{"formula": "NdDyC4", "sg": "C2/m, No. 12", "xc": "r²SCAN", "bulk elastic modulus [GPa]": 116}
{"formula": "La5IrSe4", "sg": "I4/mmm, No. 139", "xc": "r²SCAN", "bulk elastic modulus [GPa]": 70}